Simulation summary

We ran GFN1-xTB (tight binding) on ordered Sn₀.₁₂₅Ge₀.₆₂₅Si₀.₂₅ (space group P3m1) and found that its density of states within about 0.4 eV of the Fermi level is 0.125 states/eV per atom.

When NbWS₂Se₂ (space group P6̄m2) is calculated with SCAN (remark: doubtful), the density of states within about 0.4 eV of the Fermi level is 0.371 states/eV per atom.

We ran LDA on a neutral Ti vacancy (next to 6 N) in Ti5CN4 (space group C2/m) (30-atom cell) and found that its density of states within about 0.4 eV of the Fermi level is 0.288 states/eV per atom.

When Zn substituting for B (next to 3 As and 1 Sb) in GaB2AsSb2 (space group P3m1) (1 in 8) is calculated with GGA-PBEsol, the density of states within about 0.4 eV of the Fermi level is 0.094 states/eV per atom.

When ordered Zr₀.₂₅Ti₀.₇₅Si (space group Cmc2₁) is calculated with GGA-PBE, the density of states within about 0.4 eV of the Fermi level is 0.409 states/eV per atom.

We ran r²SCAN on neutral aluminum on the silicon site (Al_Si) in AlNbCSi (space group R3m) (28-atom cell) and found that its density of states within about 0.4 eV of the Fermi level is 0.270 states/eV per atom.

We ran LDA on Ga substituting for Sn (site 1 of 2) in Ni2CuSn (space group Amm2) (1 in 8) and found that its density of states within about 0.4 eV of the Fermi level is 0.613 states/eV per atom.

We ran r²SCAN on Hf3ZrNi7Ge6 (space group R-3m) and found that its density of states within about 0.4 eV of the Fermi level is 0.723 states/eV per atom.

We ran PBE+D3(BJ) on the neutral selenium vacancy (V_Se) in TiSSe (space group P3m1) (27-atom cell) and found that its density of states within about 0.4 eV of the Fermi level is 0.388 states/eV per atom.

We ran LAK on the neutral magnesium vacancy (V_Mg) (next to 2 As and 10 Mg) in Mg₆SnAs (space group Amm2) (32-atom cell) and found that its density of states within about 0.4 eV of the Fermi level is 0.309 states/eV per atom.

When TiMoTe₄ (space group P6̄m2) (under +1.5% of biaxial strain in the (0001) plane) is calculated with rev-vdW-DF2, the density of states within about 0.4 eV of the Fermi level is 0.385 states/eV per atom.

We ran GGA-PBEsol on Ga3AsSb2 (space group P3m1) (remark: doubtful) and found that its density of states within about 0.4 eV of the Fermi level is 0.059 states/eV per atom.

We ran GGA-PBEsol on the neutral titanium vacancy (V_Ti) (site 2 of 3) in ordered TiGe₀.₇₅Si₁.₂₅ (space group C2) (36-atom cell) and found that its density of states within about 0.4 eV of the Fermi level is 0.416 states/eV per atom.

When a neutral copper interstitial (Cuᵢ) in Si₃CGe₂ (space group P3m1) (24-atom cell) is calculated with GFN1-xTB (tight binding), the density of states within about 0.4 eV of the Fermi level is 0.175 states/eV per atom.

We ran BLYP on Ge7C (space group P-43m) and found that its density of states within about 0.4 eV of the Fermi level is 0.119 states/eV per atom.

When TiCoSi (space group P31m) is calculated with SCAN, the density of states within about 0.4 eV of the Fermi level is 0.625 states/eV per atom.

When neutral tantalum on the tungsten site (Ta_W) in TaW₂C₃ (space group P6̄m2) (24-atom cell) is calculated with GGA-PBEsol, the density of states within about 0.4 eV of the Fermi level is 0.425 states/eV per atom.

When YAl4 (space group Imma) is calculated with GGA-PBEsol, the density of states within about 0.4 eV of the Fermi level is 0.303 states/eV per atom.

When a neutral Ni-on-Sn antisite in Ni2AuSn (space group Fm-3m) (32-atom cell) is calculated with GGA-PBEsol, the density of states within about 0.4 eV of the Fermi level is 0.646 states/eV per atom.

We ran GGA-PBEsol on MnFe₃Pt₂Ni₂ (space group Pmmm) and found that its density of states within about 0.4 eV of the Fermi level is 1.109 states/eV per atom, its spin polarisation near the Fermi level is -31.81 % and its largest spin moment on one atom is 2.974 μB.

We ran revTPSS on a substitutional manganese impurity at the copper site (Mn_Cu) in CoNiCu (space group P3m1) (25% Mn) and found that its density of states within about 0.4 eV of the Fermi level is 0.976 states/eV per atom, its spin polarisation near the Fermi level is -58.54 %, its net spin moment of the cell is 12.52 μB and its largest spin moment on one atom is 3.328 μB.

When a substitutional antimony impurity at the phosphorus site (Sb_P) (site 2 of 2) in Mn₂P (space group P6̄2m) (1 in 9) is calculated with GGA-PBEsol, the density of states within about 0.4 eV of the Fermi level is 0.933 states/eV per atom, the spin polarisation near the Fermi level is 20.40 %, the net spin moment of the cell is 28.72 μB and the largest spin moment on one atom is 2.776 μB.

We ran SCAN on Nb₃MoN₄ (space group Pmm2) and found that its density of states within about 0.4 eV of the Fermi level is 0.230 states/eV per atom.

We ran GGA-PBEsol on a substitutional hafnium impurity at the zirconium site (Hf_Zr) (site 3 of 3) in ordered Zr₀.₅Ti₀.₅N (space group P2/m) (12.5% Hf) and found that its density of states within about 0.4 eV of the Fermi level is 0.369 states/eV per atom.